Simulation summary

Within DFT-r2SCAN, interstitial O impurity at an asymmetric Σ27 grain boundary in fcc Cu, (1 4̄ 1)/(1̄1 4̄ 5), misorientation 35.4° (ML-potential energy ranking 12 of 91 (1 = lowest energy), solute loading 1.23 atoms per nm²) (remark: the solute changed the boundary's structure) is found to have a nearest-neighbour O–Cu spacing (minimum) of 1.95 Å, a net atomic charge of the O solute from Bader analysis of -1.10 e and a volume of the Voronoi polyhedron around the O solute of 9.8 Å^3.